Computed values

Q: What does r²SCAN+U give for WVFeO7 in R3?
A: The density ρ is 3.80 g/cm^3 and the energy relative to competing phases is 40 meV atom⁻¹.

Task: estimate the r²SCAN+rVV10 result for CdCaSi in Pnma.
Answer: net magnetization 0.00 μB/atom

Task: estimate the r2SCAN meta-GGA result for KCu3NiO6 in R-3m.
Answer: E_f -0.93 eV per atom

Q: What does r2SCAN meta-GGA give for ScY2P3 in P-3m1?
A: The mean atomic volume is 21.5 A^3/atom.

Q: What does r2SCAN meta-GGA give for Ba7NiIn2 in Imm2?
A: The density ρ is 4.06 g/cm^3, the energy relative to competing phases is 114 meV atom⁻¹, the cohesive energy is 2.54 eV per atom and the N(E_F) is 0.78 per eV per atom.

Task: estimate the r2SCAN meta-GGA result for AlPd4Mg2Sb in P4/mmm.
Answer: bulk modulus 124 GPa

Q: What does r2SCAN meta-GGA give for CaO6 in I41/amd?
A: The density ρ is 2.06 g/cm^3, the energy relative to competing phases is 206 meV atom⁻¹ and the cohesive energy is 3.47 eV per atom.

Q: What does r²SCAN+rVV10 give for Pd4NaP2 in P4/nmm?
A: The density ρ is 7.83 g/cm^3, the energy relative to competing phases is 59 meV atom⁻¹, the cohesive energy is 4.20 eV per atom and the N(E_F) is 0.53 per eV per atom.

Task: estimate the a fit to the RPA's screening (on r²SCAN's bands) result for Ca3BN3 in P4/mmm.
Answer: range-separation parameter 1.35 Å⁻¹

Task: estimate the r2SCAN meta-GGA result for Al3Co8Nb4Si in P4/mmm.
Answer: mean atomic volume 12.9 A^3/atom

Q: What does r²SCAN+rVV10 give for InGeTe3 in R-3?
A: The computed bandgap energy is 0.84 eV.

Q: What does GGA-PBE give for C15b-type InCu4Yb?
A: The computed bandgap energy is 0.00 eV.
In the lab, it shows a band gap of 0 eV (C15b (AuBe5 type), a metal, no gap).

Q: What does r²SCAN+rVV10 give for LiCsCl2 in C2/c?
A: The mean atomic volume is 28.9 A^3/atom.

Task: estimate the r2SCAN meta-GGA result for SrGaRuO5 in C2/c.
Answer: mean atomic volume 12.9 A^3/atom

Q: What does GGA-PBE give for RhYAs in P-62m?
A: The density ρ is 7.94 g/cm^3, the energy relative to competing phases is 6 meV atom⁻¹, the cohesive energy is 5.41 eV per atom and the N(E_F) is 0.76 per eV per atom.

Q: What does HSE06 hybrid DFT give for ZnMgBaAs2 in I-4m2?
A: The computed direct gap E_g^dir is 1.26 eV.

Q: What does HSE06 hybrid DFT give for AuPS4 in P42/mcm?
A: The computed bandgap energy is 2.02 eV.

Task: estimate the r²SCAN+rVV10 result for ZnPrSb2 in P4/nmm (remark: 4f moments left out).
Answer: net magnetization 0.00 μB/atom

Task: estimate the GGA-PBE result for HfSnP2O8 in C2 (no spin).
Answer: mean atomic volume 16.4 A^3/atom

Task: estimate the HSE06 hybrid DFT result for VLiNa2O4 in Pc.
Answer: computed direct gap E_g^dir 5.69 eV

Q: What does r2SCAN meta-GGA give for CaBe2B2O6 in P1?
A: The net magnetization is 0.00 μB/atom.

Task: estimate the r2SCAN meta-GGA result for AuPd8 in I4/mmm.
Answer: E_f -0.02 eV per atom

Q: What does r²SCAN+rVV10 give for BaSiP2 in I-42d?
A: The mean atomic volume is 24.4 A^3/atom.

Q: What does r2SCAN meta-GGA give for Mn2Se3 in P-3m1?
A: The E_f is -0.74 eV per atom.